DFT results

Calculations on the recoil ejection of H2O from the surface of (0001) surface of α-quartz SiO2, originally bare and siloxane-terminated, then dosed with 7.0 HF per nm² (H2O given 0.8502 eV along the outward surface normal as one unit, without covalent bonds to the substrate, O 0.60 Å beneath the top atom, 1.44 nm² cell, T = 0 K, one MD run) with r2SCAN molecular dynamics (remark: may be off, as the trajectory didn't conserve energy well) yield a maximum retarding force on the recoiling H2O fragment of 0.39 eV/Å, a H2O height relative to its initial position at maximum force of 0.84 Å, an angle of departure from the surface normal as the recoiling H2O comes clear of 15 deg, an in-plane centre-of-mass kinetic energy of the H2O group as it comes free of 0.02 eV, a ro-vibrational KE of H2O upon detachment from the surface of 0.01 eV and a kinetic energy of the substrate when the H2O group clears the surface of 0.02 eV.